When a 2D sheet of SnAs2Se4 is calculated with HSE06 (remark: doubtful: the step to a band edge, which was taken from another method's bands, may not hold here), the calculated bandgap energy is 0.40 eV.